intermetallic CuAl (R-3m, no. 166); r2SCAN+rVV10 (remark: doubtful); mean Fermi speed: 8.062 10⁵ m/s